r²SCAN predicts that GeOCl2 (space group Cmc21) has a volume of 28.7 Å3/atom.